| Compound | Symmetry | System | Functional | Remark | Result | expt. |
|---|---|---|---|---|---|---|
| VNbTaN3 | P-6 | - | PBE | doubtful | average DOS within approximately ±0.4 eV of the Fermi level 0.204 states/eV per atom | - |
| BiGaNi2 | Pmn21 | (1 0 0) slab, 4.0 Å slab | PBE | - | surface energy 0.98 J/m² | - |
| ordered W0.5Mo0.5TeS | - | two-dimensional crystal | optB88-vdW | doubtful: it includes the strain energy of another functional's geometry | ΔHf -0.49 eV/atom | - |
| lanthanum copper oxysulfide | P-6m2 | (11-20) slab, 8.0 Å slab | HSE06 | - | theoretical smallest valence-to-conduction band gap at the same k-point 2.953 eV | bulk LaCuOS (ZrCuSiAs type, P4/nmm): band gap 3.1 eV |
| CuC2N2S2 | - | lithium substituting for copper in a sheet, 1 out of 5 | r²SCAN | - | substitution energy -1.73 eV | - |
| VTiSi4 | Amm2 | - | PBE | - | average DOS within approximately ±0.2 eV of the Fermi level 0.527 states/eV per atom | - |
| PbSn2Si | R3m | - | PBEsol | - | mean atomic volume 32.3 A^3/atom | - |
| ordered Hf0.5Zr0.5O2 | I41/a | neutral missing oxygen atom, simulation box of 24 atoms | r²SCAN | - | maximum change in position of a host atom 0.224 Å | - |
| mercury(II) telluride | I-4m2 | (1 0 0) slab, 14.7 Å slab | r2SCAN+rVV10 | - | work function Φ 4.59 eV | HgTe (F-43m): work function 5.9 eV |
| ordered Ga0.75Al0.25As0.25Sb0.75 | R3m | neutral antisite gallium on the aluminum sublattice, -1.5% biaxial strain in the (0001) plane of the ordered structure, 32-atom supercell, referenced to the pure elements | PBEsol | doubtful | formation energy E_f 0.18 eV | - |
| Mo2WS6 | Cm | - | LDA | - | harmonic mean of the directional hole effective masses 0.755 m₀ | - |
| ordered AlP0.5Sb0.5 | Cm | - | PBE | - | average bond length from P to its 4 closest atoms 2.425 Å | - |